First-principles data

| Compound | Space group | Case | Theory | Result |
|---|---|---|---|---|
| K17Na12 | I-43m | - | r2SCAN | compression modulus 5 GPa |
| Hf4NbC4N | No. 44 | dilute Cu solute | r2SCAN | solution enthalpy ΔH_sol of copper 2.89 eV; dissolution energy of copper at saturation 2.89 eV; Cu impurity relaxation volume Ω_rel -0.8 Å^3; enthalpy of solution at saturation relative to that from the pure element 0.00 eV |
| Zn(SH)2(010) surface | No. 43 | - | r2SCAN | surface formation energy 0.3 J m-2 |
| AsS3 | No. 150 | - | HSE06 | computed energy band gap 2.8 eV |
| KCuTe | No. 194 | - | r2SCAN | ρ 4.45 g/cc; energy above the convex hull of competing phases -4 meV atom⁻¹; atomization energy per atom 3.04 eV/atom |
| Cu2Zn2Ge | No. 164 | - | PBEsol | compression modulus 110 GPa |
| NaTiW3Si8N16 | No. 187 | - | r2SCAN | compression modulus 106 GPa |
| Ta27Fe24Si | No. 166 | - | r2SCAN | formation energy per atom -0.1 eV/atom |